Calculated properties

- monoclinic Al3In2N6Sc (Cm), Hg on the Al site (site 2 of 3), substitution level 1/9: SOGGA11 (remark: doubtful: it includes the strain energy of another functional's geometry) substitution energy 6.92 eV
- monoclinic AcNa2S4Y (P2/m), As on the S site (next to 2 Ac, 3 Na and 1 Y), substitution level 1/16: r2SCAN meta-GGA lattice constant a 7.116 Å, lattice constant b 4.160 Å, lattice constant c 7.272 Å, mean distance from the doped site to its 6 nearest neighbours 3.011 Å, change in volume per atom 1.124 %
- orthorhombic Ge2HoNi (Cmcm): GGA-PBEsol volume 17.3 Å³ per atom
- monoclinic AgCu2La8(010) surface (C2/m), film thickness 7.7 Å: r²SCAN+SOC (remark: doubtful: it includes the strain energy of another functional's geometry) surface energy 0.82 J/m²